Computed values

| compound | symmetry | theory | remark | heat of formation [eV atom⁻¹] |
|---|---|---|---|---|
| AlTiBi2O6 | P4/mmm, #123 | rSCAN | doubtful: it includes the strain energy of another functional's geometry | -2.21 |